Calculated properties

When the initial uptake of bis(tert-butylimido)bis(dimethylamido)molybdenum after the inhibitor acetylacetone (enol) (100 Pa; a layer with a one-molecule gap in each cell wherever it stays) on uncovered W(110) vs. NH$_2$/NH-terminated amorphous Si$_3$N$_4$ (4.3 and 4.3 per nm² respectively) (P$_{prec}$ = 10 Pa) is calculated with transition-state theory on rev-vdW-DF2//r2SCAN+rVV10 (no better than guessing on published processes) (remark: this method missed its lab check on sticking probabilities; first steps on ideal surfaces, not a film's selectivity; one patch of a glass that a learned potential made; the limits are for a further step that takes 1 s or no time; the slab has a lower form; this approach missed its lab check on selectivity; uptake on W(110) may be too low), the lower limit of log10 of the uptake rate on W(110) over that on Si3N4 (150 °C) is -14.1, the lower limit of log10 of the uptake rate on W(110) over that on Si3N4 (250 °C) is -14.2, the lower limit of log10 of the uptake rate on W(110) over that on Si3N4 (350 °C) is -14.2, the upper limit of log10 of the uptake rate on W(110) over that on Si3N4 (150 °C) is -8.8, the upper limit of log10 of the uptake rate on W(110) over that on Si3N4 (250 °C) is -7.4 and the upper limit of log10 of the uptake rate on W(110) over that on Si3N4 (350 °C) is -6.5.